| crystal | space group | system | measured | method | result |
|---|---|---|---|---|---|
| PrAlH₆ | R3̄m | - | - | TASK | total magnetic moment per atom 0.25 μB per atom |
| VO₂ | Fm3̄m | - | VO2 (P21/c): Debye temperature = 700 K (calorimetric, from heat capacity at 50-100 K, vacuum adiabatic calorimetry) | PET-OMat-S (machine-learned potential) | speed of sound (longitudinal, polycrystalline) 9.395 km s⁻¹; polycrystalline transverse sound velocity 5.149 km s⁻¹; Debye temperature Θ_D from the average sound velocity 814.2 K |
| CsLaCdTe₃ | Cmcm | under uniaxial strain of -0.75% in the [100] direction | - | hybrid DFT (HSE06) | longest Cd–X distance (X = first-shell neighbor) 2.905 Å; mean transverse normal strain 0.165 % |
| LaIrSbO₆ | P3̄1c | - | - | hybrid DFT (HSE06) | total magnetic moment per atom 0.11 μB per atom |